Computed values

Mo4Au3O12 (Im-3) was studied in PBEsol+DMFT, where its maximum PM-phase persistent d-shell moment equals 0.156 μ_B, its largest instantaneous d-shell moment m_inst equals 1.648 μ_B and its ratio of the quasiparticle effective mass to the band mass equals 1.180.
HMnOI (Pmc21) (-3% biaxial strain parallel to (010)) was studied in PBEsol+DMFT, where its maximum PM-phase persistent d-shell moment equals 4.877 μ_B and its largest instantaneous d-shell moment m_inst equals 4.889 μ_B.
TiSn3S7Se (R3m) (-1% uniaxial strain along [0001]) was studied in PBEsol+DMFT, where its maximum PM-phase persistent d-shell moment equals 0.041 μ_B and its largest instantaneous d-shell moment m_inst equals 1.393 μ_B.
InCo2AsP (Fmm2) (constrained to the MgCo2AsP lattice) was studied in PBEsol+DMFT, where its maximum PM-phase persistent d-shell moment equals 0.186 μ_B, its largest instantaneous d-shell moment m_inst equals 1.367 μ_B and its ratio of the quasiparticle effective mass to the band mass equals 1.339.
Within PBEsol+DMFT, CsCrTe2 (R3m) (at a pressure of 0.5 GPa) is found to have a maximum PM-phase persistent d-shell moment of 3.377 μ_B and a largest instantaneous d-shell moment m_inst of 3.575 μ_B.
Within PBEsol+DMFT, IrNi7 (Fm-3m) (+3% strain applied along the [001] axis) is found to have a maximum PM-phase persistent d-shell moment of 0.473 μ_B, a largest instantaneous d-shell moment m_inst of 1.051 μ_B and a ratio of the quasiparticle effective mass to the band mass of 1.982.
MnNb2Se6 (C2/m) was studied in PBEsol+DMFT (remark: not the ground state), where its maximum PM-phase persistent d-shell moment equals 3.408 μ_B and its largest instantaneous d-shell moment m_inst equals 3.589 μ_B.
Within PBEsol+DMFT, LiMoPO (Pmma) (-2.4% biaxial strain parallel to (100)) is found to have a maximum PM-phase persistent d-shell moment of 0.596 μ_B, a largest instantaneous d-shell moment m_inst of 1.830 μ_B and a ratio of the quasiparticle effective mass to the band mass of 1.547.